Computed values

## gas-phase dissociative ionization e⁻ + Ru(chd)(CO)3 → Ru(CO)3 + chd⁺ + 2 e⁻, chd: 1,3-cyclohexadiene
B2GP-PLYP-D3(BJ)//ωB97X-D3(BJ) results
remark: not checked against measurements
thermodynamic energy threshold E_thr at 0 K: 11.00 eV

## pristine molybdenum (110) surface, one impact of a neutral 35 eV Ar atom, normal impact, in-plane distance from the aim point 0.87 Å for outermost-layer Mo and 0.84 Å for Mo at depth 2.1 Å, sample at 0 K, depths referenced to the topmost host atom, negative outward
r2SCAN molecular dynamics results
remark: one trajectory, not a mean
kinetic energy of the substrate at t = 29.3 fs: 9.76 eV
kinetic energy of the substrate at t = 38.1 fs: 13.44 eV
kinetic energy of the substrate at t = 59.6 fs: 15.62 eV
kinetic energy of the substrate at t = 69 fs: 13.06 eV
kinetic energy of the substrate at t = 78.2 fs: 10.20 eV
kinetic energy of the substrate at t = 96.6 fs: 10.39 eV

## otherwise H-passivated 4H-SiC(0001) surface with bilayer-high steps, reaction N2(g) → N2* (addition to dangling bonds; one N atom bonds to each site) at an atom of a step's edge and a top atom bonded to it (bare C and bare Si), 2.62 nm² simulation cell
r2SCAN+rVV10 results
d(N–C) at the TS (bond formed): 1.85 Å
d(N–Si) at the TS (bond formed): 1.87 Å
minimum possible magnitude of the imaginary frequency at the saddle point: 190 1/cm

## H_i near the interface of Al₀.₂₅Ga₀.₇₅N grown pseudomorphically on GaN(0001), 2.5 Å into GaN from interface 2, N face (0001̄) of GaN against Al₀.₂₅Ga₀.₇₅N, bonded to 1 N at charge +1 and to 3 Ga at charge -1
TASK results
remark: one site in one model; the same calculation in HSE06 missed its lab check
Fermi level position above the GaN VBM where the stable charge state changes between +1 and -1: 2.42 eV

## CH₂(ads) → CH(ads) + H(ads) on the Ru(101̄5) surface
r2SCAN+rVV10//rev-vdW-DF2 results
remark: not checked against measurements
ΔE of reaction with adsorbates at infinite separation: -0.65 eV

## amorphous phosphosilicate with a 1:8 phosphorus-to-silicon atom ratio (represented by Si₃₂P₄O₇₄), one HF molecule, at the limiting aperture of a single model cell, centered 2.12 Å from the closest atom of the undeformed glass, with a nearest contact of 1.96 Å from diffusant H to network O
r2SCAN on r2SCAN+rVV10 geometries results
remark: not checked against measurements; the glass is a bond-switching model; a lower path may be missing
Ea for permeation (highest transition state on the easiest route through the glass vs. the free gas): 0.07 eV
migration barrier from the lowest-energy site to the highest saddle point on the most favorable path through the glass: 0.71 eV

## Si₂₇C₁₈O₄₅H₅₄ supercell representing low-k OSG (SiCOH) with 2 terminal methyls per 3 Si, reaction Si-O + CH3OH → Si-OCH3 + H-O of one molecule with one Si-O bond, site selected as typical, Si–O distance 1.62 Å, first shell of 3 O and 1 C for the attacked Si and 2 Si for the leaving O, Si–O–Si = 150°
r2SCAN on r2SCAN+rVV10 geometries results
remark: barely checked against measurements; the glass is a bond-switching model; probably about 0.2 eV too low, to judge by coupled cluster on molecules
TS energy (relative to the isolated molecule and bare glass): 1.59 eV
Ea (from the molecule's lowest state next to the bond): 1.72 eV

## Cl_i in the Mo(110)-electrode/amorphous Al₂O₃/Mo(110)-electrode stack with 6.2 nm⁻² of excess O, 2.2 angstrom from the electrode's outer atomic plane at interface no. 1, 8.9×10¹³ per square centimetre
DFT-PBEsol results
remark: one site in one model; includes another atom's leaving its site
electrons donated by the defect to the electrode (Bader): -0.36
charge state of the Cl atom by Bader charge partitioning: -0.82 e

## glassy Zr₂Al₂O₇, reaction Al-O + H2O → Al-OH + H-O of one molecule with one Al-O bond, lowest among the bonds of this kind examined
PBE0-D3(BJ) on r2SCAN+rVV10 geometries results
remark: the same calculation in r2SCAN+rVV10 missed its lab check on reaction energies; a learned potential made the glass; the search is unsure in glasses with a metal; the attacked bond doesn't fully break
product-state energy with the free molecule plus empty glass as the zero of energy (negative = more stable): -0.94 eV

## In-Ga-Zn oxide (amorphous, 2:1:1 metal atomic ratio), Ga atom (bonded to 4 O; 3.88 Å from the defect) at an O vacancy (charge +2; the missing O was bonded to 2 In and 1 Ga; nearest metals In at 2.2 Å, Ga at 2.9 Å, Zn at 3.2 Å, In at 3.4 Å and Ga at 3.8 Å)
HSE06 on r2SCAN geometries results
remark: such values missed their lab check; a learned potential made the glass
⁷¹Ga quadrupolar coupling constant C_Q: 26.0 MHz

## gas-phase reaction GeCl3(OtBu) → GeCl3 + OtBu
ωB97M-V//PBE0-D3(BJ) results
remark: not checked against measurements
DH_298 (bond dissociation enthalpy): 356.4 kJ/mol
G(products) − G(reactants) at 298 K and 1 bar: 300 kJ/mol
G(products) − G(reactants) at 500 K and 1 bar: 260 kJ/mol
G(products) − G(reactants) at 700 K and 1 bar: 220 kJ/mol

## otherwise H-covered Si(001)-2×1, band of the antisymmetric Si-H stretch of SiH3 bonded to Ge (4 modes per cell) at the reacting site after the step Si2H6(g) → SiH3* + SiH3* (at the two atoms of one dimer (bare Ge and bare Ge)), 2.4 nm² cell
rev-vdW-DF2 results
remark: the product may have lower forms
harmonic freq. (intensity-weighted avg.): 2148 1/cm

## GaAl₇N₈ (space group Cm), antimony on the gallium site, alloy with an ordered atomic arrangement
DFT (r2SCAN) results
distance between Sb and its nearest neighbor N in the +1 charge state: 2.08 Å
Sb dopant offset from the lattice site at q = +1: 0.04 Å
distance between Sb and its nearest neighbor N in the 0 charge state: 2.08 Å
Sb dopant offset from the lattice site at q = 0: 0.04 Å
distance between Sb and its nearest neighbor N in the -1 charge state: 2.12 Å
Sb dopant offset from the lattice site at q = -1: 0.24 Å

## H2O adsorbed on α-quartz SiO2(10-10) with 7.6 vicinal silanols per nm², intact molecule, surface coverage 0.76 nm^-2
r2SCAN+rVV10 results
remark: this method missed its lab check
adsorption energy (negative if bound): -0.65 eV

## Re(0001) at a terrace loading of 3.8 F/nm², etch step *ReF2 + *F → ReF3(g) (the Re is an adatom, and takes F from the terrace), in-plane supercell area: 1.05 nm2
transition-state theory on rev-vdW-DF2//r2SCAN+rVV10 results
remark: not checked against measurements; the products lie above the transition state
log10 k for crossing the barrier at 25 °C (k in s⁻¹): 3.3
log10 k for crossing the barrier at 250 °C (k in s⁻¹): 7.4
log10 k for crossing the barrier at 600 °C (k in s⁻¹): 9.6

## gaseous PS⁻, triplet, anion of: phosphorus monosulfide
r2SCAN-D4//ωB97X-D3(BJ) results
remark: the singlet is spin-contaminated, so the true gap is probably about twice this
ΔE_elec(singlet − triplet): 0.22 eV

## amorphous InGaZnO₄ quenched at 3 K/ps, Ga atom (bonded to 5 O; 3.26 Å from the defect) at interstitial H (charge -1; as a hydroxyl; nearest metals Zn at 2.4 Å, Ga at 2.5 Å, In at 2.6 Å, In at 2.7 Å and Zn at 3.0 Å)
DFT (r2SCAN) results
remark: not checked against measurements; a learned potential made the glass; it may ionize in a larger cell; metals trap two of the electrons, and in HSE06 such forms are almost never as stable as charge +1; includes a lasting rearrangement of the glass; without the cell's charged background, about 0.2 eV higher per unit of positive charge; with the core hole its sign may differ
initial-state Ga 1s core-level shift (CLS) from the mean Ga binding energy in the defect-free film: -0.05 eV
initial-state contribution to the Ga 1s binding energy shift, referenced to the same atom with no defect present: 0.34 eV

## boron nitride (space group F4̄3m), extrinsic stacking fault (ESF) on (111), repeat distance 52 Å
DFT (r2SCAN) results
remark: not checked against measurements; a shift away from the gap comes only from the repetition
calculated band gap reduction: -0.004 eV
valence band maximum relative to that of the perfect crystal: 0.030 eV
conduction band offset relative to the perfect crystal (positive upward): 0.034 eV

## gaseous TaF5(OH2), name: aquapentafluorotantalum
ωB97M-V//ωB97X-D3(BJ) results
Ta 5d character of the added electron's orbital in the geometry-optimised anion: 69 %
F 2p character of the added electron's orbital in the geometry-optimised anion: 17 %
Ta 6s character of the added electron's orbital in the geometry-optimised anion: 4 %
proportion of the added electron's orbital lying outside the occupied shells of the free atoms at the optimized anion geometry: 8 %
root-mean-square radius of the excess electron's orbital at the optimized anion geometry: 1.4 Å

## bare C54-TiSi₂(001) slab, MoO2Cl2 adsorbed on a full inhibitor layer of acetylacetone (enol) (bound by Hacac → C5H7O2* + H*; 2.6 per nm²), 1.57 nm² periodic slab model
transition-state theory on optB88-vdW//r2SCAN+rVV10 results
remark: not checked against measurements; the adsorbed precursor is ionized, so this holds only at about one per cell; the slab has a lower form; with estimated vibrations
kB T² d ln k_des/dT for molecular desorption at 400 °C: 0.95 eV
log10 k_des (k_des in s⁻¹) for desorption of the intact molecule at 250 °C: 7.2
log10 k_des (k_des in s⁻¹) for desorption of the intact molecule at 400 °C: 9.3
log10 k_des (k_des in s⁻¹) for desorption of the intact molecule at 550 °C: 10.6

## H-covered InP(001)-2×2, reaction Zn(CH3)2(g) + H* → ZnCH3* + CH4(g) (exchange with a surface group; the molecule's C atom bonds to the surface group's H atom, and the rest of the molecule stays on the surface) at a surface P atom, one hydrogen bonded to each dimer, in-plane cell area 1.39 nm²
RPBE//r2SCAN+rVV10 results
remark: not checked against measurements
reactant adsorption energy (negative if bound): 0.25 eV
energy change on going from the separated reactants to the separated products: -0.97 eV
E(adsorbed products) − E(separated reactants), before desorption: -0.79 eV
ΔE_des of the gaseous product: -0.18 eV

## saturated GaN(101̄0) with one Ga–NH₂ bond per topmost Ga and one N–H bond per topmost N, band of the wag of NH2 bonded to Ga (mixed with the rock of NH2 bonded to Ga; 6 modes per cell), slab model with a cell area of 1.0 nm²
r2SCAN+rVV10 results
harmonic freq. (intensity-weighted avg.): 698 1/cm
harmonic freq. (deuterated, H → D): 529 1/cm

## self-trapped holes (a peroxide at charge +2) in amorphous In-Ga-Zn oxide (In:Ga:Zn = 3:1:1), Fermi level at the conduction band minimum, against the perfect film
DFT (r2SCAN) results
remark: a learned potential made the glass; not checked against measurements, and a related check on crystals missed
standard deviation over sites at the top of the valence band of the formation energy (charge +2): 0.31 eV

## wolfram (space group Im3̄m), self-supporting film (orientation (100), thickness 3.01 nm), 19 ML thick
RPBE on rescaled r2SCAN geometries results
electronic density of states at the Fermi energy, N(EF): 0.644 states/(eV atom)

## the intermediate in the aqueous cleavage of the Si-H bond of Si(GeH3)2(SiH3)-H (a cluster model of SiGe) by HF, 3 further explicit waters, etchant at 1 mol/L, associative path; at this point: adduct
ωB97M-V/SMD//B3LYP-D4 results
Wiberg bond index of the Si–H bond to the leaving group: 0.91
central Si atomic charge (IAO): 0.45 e
leaving H atom charge (IAO): -0.14 e
Wiberg index of the Si–F bond just formed: 0.29

## the gas-phase ion-pair formation e⁻ + CBr2I2 → CBr2I⁺ + I⁻ + e⁻
B2GP-PLYP-D3(BJ)//ωB97X-D3(BJ) results
remark: not checked against measurements
thermodynamic energy threshold E_thr at 0 K: 6.36 eV

## β-Si3N4 (space group P63/m), interstitial Al, charge +3, no free-carrier scattering, averaged over directions
PBEsol (partly with r2SCAN force constants) + T-matrix and Boltzmann transport results
remark: the same calculation in r2SCAN missed its lab check on dopants that give free carriers; the defect's scattering is probably a little low; this method makes the pure crystal's conductivity far too high; a defect's relative effect may be much too large
critical defect density nc for a 10% loss of lattice thermal conductivity (LTC) at 300 K: 9.6e+18 cm^-3
critical defect density nc for a 50% loss of lattice thermal conductivity (LTC) at 300 K: 1.5e+20 cm^-3

## ScNiSn (space group Pnma), r2SCAN-optimized geometry with lattice parameters b < a < c
r2SCAN + SOC + Boltzmann transport with a constant mean free path results
remark: the same calculation in r2SCAN missed its lab check; so anisotropic that a polycrystal's value can lie far from the mean
normal Hall coefficient at 295 K (low field along a, negative for n-type conduction): 5.70 ×10⁻¹⁰ m³/C
weak-field ordinary Hall coefficient at 295 K with the magnetic field along the b axis: 1.98 ×10⁻¹⁰ m³/C
weak-field ordinary Hall constant at 295 K for a c-axis field (positive if hole-like): 3.19 ×10⁻¹⁰ m³/C
orientation-averaged normal Hall coefficient at 295 K (low field, negative for n-type conduction): 3.62 ×10⁻¹⁰ m³/C

## pristine anatase TiO₂(101), C atom (in C5HF6O2; bonded to O and 2 C; one of 2 alike) of reacted hexafluoroacetylacetone (enol) (split into C5HF6O2 (on Ti) and H (on O)), coverage 0.86 × 10¹⁴ cm⁻²
r2SCAN on r2SCAN+rVV10 geometries results
remark: other products may be lower
atoms-in-molecules (AIM) charge on C in the ground state: 0.86 e
initial-state ΔBE(C 1s) range across like atoms (max − min): 0.09 eV

## reaction Ir(CH2CHCHCH2)Cp(g) + 2 HCHO(g) → Ir(s) + 9/2 C2H2(g) + 2 CO(g) + 3 H2(g)
rev-vdW-DF2 results
remark: this method missed its lab check, putting depositions too far uphill
reaction energy (electronic): 9.69 eV
reaction free energy at 200 °C with each gas at 1 bar: 4.11 eV
reaction free energy at 300 °C with each gas at 1 bar: 3.13 eV
reaction free energy at 400 °C with each gas at 1 bar: 2.15 eV

## a free-standing (010) film of 5 cation layers cut from polar orthorhombic (Pmn21) HfO2, indexed on a 3.4 × 5.1 × 3.8 Å cell, bare
one-shot HSE06 on r2SCAN+rVV10 orbitals and geometries results
remark: not checked against measurements; the k-mesh can miss a band edge
ionization energy (IE) on the side with the higher vacuum energy: 8.46 eV
ionization potential (IP) at the face with the lower vacuum level: 7.81 eV
electron affinity referenced to the higher of the slab's two vacuum levels: 3.31 eV
electron affinity Eea of the termination with the lower vacuum energy: 2.65 eV
calculated Eg (counting any surface states): 5.2 eV

## gas-phase dissociative ionization e⁻ + Ir(thd) → Ir⁺ + thd + 2 e⁻, thd: 2,2,6,6-tetramethyl-3,5-heptanedionato
PBE0-D3(BJ)//ωB97X-D3(BJ) results
remark: not checked against measurements; includes a large, rough spin-orbit shift; a ground state's spin is unsure
thermodynamic energy threshold E_thr at 0 K: 12.11 eV